{"formula": "Mg3Hf2TiIr3Ga3", "sg": "Imm2", "case": "+2.4% biaxial strain in the (001) plane", "xc": "DFT (r2SCAN)", "static dielectric constant ε_0": 35.5}